Calculated properties

We ran r2SCAN on tetragonal CrWSi4 (space group P4/mmm, no. 123) and found that its EFG tensor eigenvalue Vzz for W is -12.1 ×10²¹ V/m², its η of the EFG at W is 0.00, its EFG tensor eigenvalue Vzz for Cr is -6.10 ×10²¹ V/m², its η of the EFG at Cr is 0.00, its magnitude of the Cr quadrupole coupling constant is 22.1 MHz and its highest ν_NQR(Cr) is 11.1 MHz.
We ran r2SCAN on La3FeC4 (space group C2/m) and found that its EFG tensor eigenvalue Vzz for Fe is -14.1 ×10²¹ V/m² and its η of the EFG at Fe is 0.24.
We ran r2SCAN on orthorhombic CuGdCaSeS2 (space group Cmcm, no. 63) and found that its EFG tensor eigenvalue Vzz for Se is -7.65 ×10²¹ V/m², its η of the EFG at Se is 0.41, its EFG tensor eigenvalue Vzz for S is 4.11 ×10²¹ V/m², its η of the EFG at S is 0.10, its magnitude of the S quadrupole coupling constant is 6.90 MHz and its highest ν_NQR(S) is 3.46 MHz.
We ran r2SCAN on orthorhombic RuMg2Na2H8 (space group Pbam, no. 55) and found that its EFG tensor eigenvalue Vzz for Na is -0.97 ×10²¹ V/m², its η of the EFG at Na is 0.59, its magnitude of the Na quadrupole coupling constant is 2.43 MHz, its highest ν_NQR(Na) is 1.28 MHz, its EFG tensor eigenvalue Vzz for Mg is 0.85 ×10²¹ V/m² and its η of the EFG at Mg is 0.13.
When orthorhombic GaV8 (space group Fmmm, no. 69) is calculated with r2SCAN, the EFG tensor eigenvalue Vzz for Ga is -0.54 ×10²¹ V/m², the η of the EFG at Ga is 0.59, the magnitude of the Ga quadrupole coupling constant is 2.22 MHz and the highest ν_NQR(Ga) is 1.17 MHz.
We ran r2SCAN on SnSc2C MAX phase and found that its EFG tensor eigenvalue Vzz for C is 0.50 ×10²¹ V/m² and its η of the EFG at C is 0.00.
We ran r²SCAN+U on NiTi3Sn2(PO4)6 (space group R3) and found that its EFG tensor eigenvalue Vzz for Ni is 0.59 ×10²¹ V/m², its η of the EFG at Ni is 0.00, its magnitude of the Ni quadrupole coupling constant is 2.33 MHz and its highest ν_NQR(Ni) is 1.16 MHz.
When monoclinic RaCo2(PO4)2·H2O (space group C2, no. 5) is calculated with r²SCAN+U, the EFG tensor eigenvalue Vzz for Ra is 12.1 ×10²¹ V/m², the η of the EFG at Ra is 0.85, the EFG tensor eigenvalue Vzz for Co is -7.70 ×10²¹ V/m², the η of the EFG at Co is 0.26, the magnitude of the Co quadrupole coupling constant is 78.2 MHz and the highest ν_NQR(Co) is 16.6 MHz.
When tetragonal SnMgTh (space group I4/mmm, no. 139) is calculated with r2SCAN, the EFG tensor eigenvalue Vzz for Th is 13.9 ×10²¹ V/m², the η of the EFG at Th is 0.00, the magnitude of the Th quadrupole coupling constant is 1043 MHz, the highest ν_NQR(Th) is 313 MHz, the EFG tensor eigenvalue Vzz for Mg is 0.55 ×10²¹ V/m² and the η of the EFG at Mg is 0.16.
When monoclinic ordered SnTe0.75Se0.25 (space group P2/c, no. 13) is calculated with r²SCAN+rVV10, the EFG tensor eigenvalue Vzz for Se is 1.61 ×10²¹ V/m² and the η of the EFG at Se is 0.35.
We ran r²SCAN+rVV10 on triclinic C19H15OP (space group P-1, no. 2) and found that its EFG tensor eigenvalue Vzz for P is -12.4 ×10²¹ V/m², its η of the EFG at P is 0.05, its EFG tensor eigenvalue Vzz for O is -17.5 ×10²¹ V/m², its η of the EFG at O is 0.35, its magnitude of the O quadrupole coupling constant is 10.8 MHz and its highest ν_NQR(O) is 3.18 MHz.
We ran r²SCAN+rVV10 on tetragonal BiEuRb (space group P4/nmm, no. 129) and found that its EFG tensor eigenvalue Vzz for Rb is -0.104 ×10²¹ V/m², its η of the EFG at Rb is 0.00, its magnitude of the Rb quadrupole coupling constant is 0.335 MHz, its highest ν_NQR(Rb) is 0.168 MHz, its EFG tensor eigenvalue Vzz for Eu is 4.10 ×10²¹ V/m² and its η of the EFG at Eu is 0.00.
We ran r2SCAN on monoclinic Mo2Ce2C3 (space group C2/m, no. 12) and found that its EFG tensor eigenvalue Vzz for Mo is -17.3 ×10²¹ V/m², its η of the EFG at Mo is 0.05, its magnitude of the Mo quadrupole coupling constant is 9.23 MHz and its highest ν_NQR(Mo) is 2.77 MHz.
We ran r2SCAN on cubic WMgSrBaO6 (space group F-43m, no. 216) and found that its EFG tensor eigenvalue Vzz for Ba is 0.00 ×10²¹ V/m², its EFG tensor eigenvalue Vzz for Sr is 0.00 ×10²¹ V/m², its EFG tensor eigenvalue Vzz for Mg is 0.00 ×10²¹ V/m², its EFG tensor eigenvalue Vzz for W is 0.00 ×10²¹ V/m², its EFG tensor eigenvalue Vzz for O is 0.96 ×10²¹ V/m² and its η of the EFG at O is 0.94.
When tetragonal CuIrYGe2 (space group I-4m2, no. 119) is calculated with r2SCAN, the EFG tensor eigenvalue Vzz for Ge is -5.94 ×10²¹ V/m², the η of the EFG at Ge is 0.58, the magnitude of the Ge quadrupole coupling constant is 28.2 MHz and the highest ν_NQR(Ge) is 4.56 MHz.
When orthorhombic BiSeI (space group Pnma, no. 62) is calculated with r²SCAN+rVV10, the EFG tensor eigenvalue Vzz for I is -26.3 ×10²¹ V/m², the η of the EFG at I is 0.62, the magnitude of the I quadrupole coupling constant is 438 MHz and the highest ν_NQR(I) is 123 MHz.
We ran r2SCAN on monoclinic Al2Ba2Ge2P (space group C2/m, no. 12) and found that its EFG tensor eigenvalue Vzz for Ba is 8.97 ×10²¹ V/m², its η of the EFG at Ba is 0.06, its magnitude of the Ba quadrupole coupling constant is 51.2 MHz, its highest ν_NQR(Ba) is 25.6 MHz, its EFG tensor eigenvalue Vzz for Al is 0.40 ×10²¹ V/m² and its η of the EFG at Al is 0.03.
When orthorhombic Zn3Hf2Sc3 (space group Immm, no. 71) is calculated with r2SCAN, the EFG tensor eigenvalue Vzz for Hf is -16.1 ×10²¹ V/m², the η of the EFG at Hf is 0.94, the magnitude of the Hf quadrupole coupling constant is 1314 MHz and the highest ν_NQR(Hf) is 255 MHz.
We ran r2SCAN on Y4CuPSe2 (space group P2/m) and found that its EFG tensor eigenvalue Vzz for Cu is 2.04 ×10²¹ V/m², its η of the EFG at Cu is 0.98, its magnitude of the Cu quadrupole coupling constant is 10.9 MHz, its highest ν_NQR(Cu) is 6.24 MHz, its EFG tensor eigenvalue Vzz for P is -0.43 ×10²¹ V/m² and its η of the EFG at P is 0.53.
We ran r2SCAN on cubic ordered Sr0.5Ca0.5Ge2 (space group F-43m, no. 216) and found that its EFG tensor eigenvalue Vzz for Sr is 0.00 ×10²¹ V/m², its EFG tensor eigenvalue Vzz for Ca is 0.00 ×10²¹ V/m², its EFG tensor eigenvalue Vzz for Ge is 5.63 ×10²¹ V/m², its η of the EFG at Ge is 0.00, its magnitude of the Ge quadrupole coupling constant is 26.7 MHz and its highest ν_NQR(Ge) is 4.45 MHz.
When Sm3CuSnS7 (space group P63) is calculated with r2SCAN, the EFG tensor eigenvalue Vzz for Cu is 9.03 ×10²¹ V/m², the η of the EFG at Cu is 0.00, the magnitude of the Cu quadrupole coupling constant is 48.0 MHz, the highest ν_NQR(Cu) is 24.0 MHz, the EFG tensor eigenvalue Vzz for Sn is -2.95 ×10²¹ V/m² and the η of the EFG at Sn is 0.00.
We ran r2SCAN on tetragonal Al4MnCr (space group P4/mmm, no. 123) and found that its EFG tensor eigenvalue Vzz for Cr is -0.04 ×10²¹ V/m², its η of the EFG at Cr is 0.00, its magnitude of the Cr quadrupole coupling constant is 0.161 MHz, its highest ν_NQR(Cr) is 0.081 MHz and its EFG tensor eigenvalue Vzz for Mn is 0.03 ×10²¹ V/m².
When NaZnAsO4 (space group P63) is calculated with r2SCAN, the EFG tensor eigenvalue Vzz for Zn is 2.24 ×10²¹ V/m², the η of the EFG at Zn is 0.46, the magnitude of the Zn quadrupole coupling constant is 6.61 MHz, the highest ν_NQR(Zn) is 1.91 MHz, the EFG tensor eigenvalue Vzz for As is -1.26 ×10²¹ V/m² and the η of the EFG at As is 0.77.
When Sr2Cu6Zn3 (space group R-3c) is calculated with r2SCAN, the EFG tensor eigenvalue Vzz for Sr is 3.10 ×10²¹ V/m², the η of the EFG at Sr is 0.00, the magnitude of the Sr quadrupole coupling constant is 22.9 MHz, the highest ν_NQR(Sr) is 3.81 MHz, the EFG tensor eigenvalue Vzz for Cu is 4.00 ×10²¹ V/m² and the η of the EFG at Cu is 0.73.